Computed values

delta-ZrH2 [Fm-3m] by DFT (PBE) (remark: doubtful: the cell is unstable against strain in DFT) -> elastic tensor component C11 92.59 GPa, elastic tensor component C12 156.8 GPa, elastic tensor component C44 -30.94 GPa
Ti2RuFeO6 [R3, rhombohedral] by PET-OMat-S (machine-learned potential) (remark: doubtful: it relaxed to a cell whose proportions differ from the given one's by over 8%) -> elastic tensor component C11 142.1 GPa, elastic tensor component C12 123.9 GPa, elastic tensor component C13 106.6 GPa, elastic tensor component C33 198.8 GPa, elastic tensor component C44 15.56 GPa
gallium borate [R-3c, rhombohedral], cell parameters taken from InBO3 by DFT (PBE) -> elastic tensor component C11 44.85 GPa, elastic tensor component C12 174.8 GPa, elastic tensor component C13 -11.66 GPa, elastic tensor component C33 121.2 GPa, elastic tensor component C44 1.42 GPa
PtAgCuAl [F-43m, cubic] by SevenNet-0 (machine-learned potential) -> elastic tensor component C11 145.8 GPa, elastic tensor component C12 167.9 GPa, elastic tensor component C44 15.31 GPa
sodium oxide [P63/mmc, hexagonal] by r2SCAN meta-GGA (remark: doubtful: the cell is unstable against strain in DFT) -> elastic tensor component C11 89.37 GPa, elastic tensor component C12 89.79 GPa, elastic tensor component C13 23.85 GPa, elastic tensor component C33 43.01 GPa, elastic tensor component C44 37.49 GPa
Y2Pt2PSb [R3m, rhombohedral] by MACE-MPA-0 (machine-learned potential) (remark: doubtful: the cell is unstable against strain in DFT) -> elastic tensor component C11 137.6 GPa, elastic tensor component C12 94.80 GPa, elastic tensor component C13 74.95 GPa, elastic tensor component C33 178.0 GPa, elastic tensor component C44 -6.67 GPa
Mo2CuAl [P4/mmm, tetragonal] by PET-OMat-S (machine-learned potential) (remark: doubtful: the cell is unstable against strain in DFT) -> elastic tensor component C11 210.2 GPa, elastic tensor component C12 242.5 GPa, elastic tensor component C13 114.0 GPa, elastic tensor component C33 273.8 GPa, elastic tensor component C44 92.45 GPa
Tl3AsO3 [R3m, rhombohedral] by DFT (PBEsol) (remark: doubtful: the cell is unstable against strain in DFT) -> elastic tensor component C11 21.06 GPa, elastic tensor component C12 30.03 GPa, elastic tensor component C13 11.97 GPa, elastic tensor component C33 38.75 GPa, elastic tensor component C44 -5.38 GPa